wurtzite ZnO alloyed with Na and In at 25% and 25% of the cation sites, respectively (stress-free, one quasi-random Zn24Na12In12O48 cell) was studied in r2SCAN+rVV10, where its average Born effective charge of Zn perpendicular to the c axis equals 2.07 e, its mean c-axis Born effective charge of Zn equals 2.08 e, its average Born effective charge of Na perpendicular to the c axis equals 1.00 e, its mean c-axis Born effective charge of Na equals 1.03 e, its average Born effective charge of In perpendicular to the c axis equals 2.87 e and its mean c-axis Born effective charge of In equals 3.25 e.